When a free pair of neutral helium and platinum atoms (lowest electronic state found) is calculated with scalar-relativistic r2SCAN, the highest occupied orbital energy (2.4 Å apart) is -5.27 eV and the highest occupied orbital energy (2.6 Å apart) is -5.28 eV. We ran RPBE//r2SCAN+rVV10 on the reaction EtI → I* + C2H5* (EtI = iodoethane) on Ru(0001) (clean surface) (1.01 nm² cell) (remark: r2SCAN+rVV10 missed its lab check on barriers) and found that its activation barrier (from the adsorbed state) is 0.19 eV and its transition-state energy (relative to the separated reactants) is -0.21 eV. We ran a mean-field microkinetic model on RPBE//rev-vdW-DF2 (worse than guessing on published processes) on thermal ALD of Al3Ti on Al-terminated Al3Ti(110) from Ti(CH3)2Cp2, then Al(CH3)2Cl, then H2 (doses: 10 Pa for 2 s then 100 Pa for 10 s then 100 Pa for 10 s, with 5 s purges) (remark: this model missed its lab check; the model has no sink for the precursor's carbon, so any that stays limits growth; saturation is unsure, as dense layers rebuild the surface; no growth of Al3Ti, with solid C favoured; that may be false, as this functional puts deposition too far uphill; the co-reactant alone keeps depositing its own metal; not yet steady) and found that its net Al growth per cycle (300 °C) is 0.39 atoms/nm² and its net Ti growth per cycle (300 °C) is 0.00 atoms/nm². When the reaction of Rh(CH$_2$CHCH$_2$)$_3$(g) with 29/3 O$_2$(g) to give Rh(s), 9 CO$_2$(g), 37/6 H$_2$(g) and 4/3 H$_2$O(g) is calculated with ωB97M-V with measured sublimation enthalpies (remark: this method missed its lab check), the reaction enthalpy at 298 K is -41.99 eV.